Calculated properties

DFT (r2SCAN) gives iodine replacing sulfur (site 1 of 5) in Mg<sub>2</sub>Pb<sub>2</sub>SnS<sub>5</sub> (R3m) (on 1 of 15 sublattice sites) a lattice parameter c of 51.75 Å, a ⟨d<sub>NN</sub>⟩ (dopant site, 6-fold coordination) of 3.257 Å and a change in average atomic volume of 5.222 %. DFT (r2SCAN) gives silver replacing niobium (site 3 of 3) in BaNb<sub>7</sub>O<sub>9</sub> (P4/mmm) (14.3% Ag doping) a lattice parameter c of 12.79 Å, a ⟨d<sub>NN</sub>⟩ (dopant site, 4-fold coordination) of 2.257 Å and a change in average atomic volume of 1.266 %. DFT (r2SCAN) gives Mn substituting for Zn in Zn2AlTe4 (P-42m) (1 in 8) a lattice parameter c of 5.762 Å, a ⟨d<sub>NN</sub>⟩ (dopant site, 4-fold coordination) of 2.662 Å and a change in average atomic volume of 0.814 %. DFT (r2SCAN) predicts that antimony replacing silicon (site 1 of 2) in CuInSi<sub>2</sub>O<sub>6</sub> (R3) (on 1 of 8 sublattice sites) (remark: doubtful: two programs disagree under PBEsol) has a lattice parameter c of 14.86 Å and a ⟨d<sub>NN</sub>⟩ (dopant site, 6-fold coordination) of 2.030 Å. DFT (r2SCAN) predicts that silicon replacing carbon in HgZnC<sub>4</sub>N<sub>4</sub>Se<sub>4</sub> (I-4) (on 1 of 8 sublattice sites) has a lattice parameter c of 4.929 Å, a mean shortest interatomic distance from the doping site of 1.570 Å and a change in average atomic volume of 3.550 %. DFT (r2SCAN) predicts that phosphorus replacing sulfur (site 2 of 2) in BaLaMn<sub>2</sub>S<sub>5</sub> (P4/mmm) (on 1 of 20 sublattice sites) (remark: not the ground state) has a lattice parameter c of 9.185 Å, a ⟨d<sub>NN</sub>⟩ (dopant site, 2-fold coordination) of 2.347 Å and a change in average atomic volume of 0.005 %. DFT (r2SCAN) predicts that Hg substituting for In (site 3 of 3) in Ba2AuIn4Ge3 (P-4m2) (12.5% Hg) has a lattice parameter c of 10.90 Å, a ⟨d<sub>NN</sub>⟩ (dopant site, 5-fold coordination) of 2.821 Å and a change in average atomic volume of -0.300 %. DFT (r2SCAN) gives Ru<sub>5</sub>Si (P2/m) (remark: doubtful: the cells may differ in a second way, such as a distortion that only some of them made, so their differences needn't come from the stated change) a lattice parameter c of 6.046 Å.